DFT results

When interstitial H near the interface of amorphous Al2O3 on amorphous InGaZn4O7 (1.2 Å into the amorphous InGaZn4O7 from interface 1, bonded to 1 O at charge +1, bonded to 1 In at charge -1) is calculated with r²SCAN (remark: one site in one model; one charge is only metastable; its depth differs with its charge; the same calculation in HSE06 missed its lab check), the +1/0 CTL referenced to the VBM of amorphous InGaZn₄O₇ is 4.02 eV and the +1/-1 CTL referenced to the VBM of amorphous InGaZn₄O₇ is 2.45 eV.

When interstitial O near the interface of amorphous HfO2 on amorphous InGaZn4O7 (7.1 Å into the amorphous InGaZn4O7 from interface 1, bonded to 1 In + 1 O + 1 Zn at charge 0, bonded to 1 Ga + 1 In + 1 Zn at charge -2) is calculated with HSE06 (remark: one site in one model; the glass itself may hold the carrier; the defect moves or rebonds away from this site; not converged with the cell's size; this method missed its lab check), the 0/-2 CTL referenced to the VBM of amorphous InGaZn₄O₇ is 1.72 eV, the depth of the (0/-2) defect level below the conduction band edge of amorphous InGaZn₄O₇ is 0.76 eV, the 0/-2 CTL referenced to the VBM of amorphous HfO₂ is 1.40 eV and the depth of the (0/-2) defect level below the conduction band edge of amorphous HfO₂ is 4.15 eV.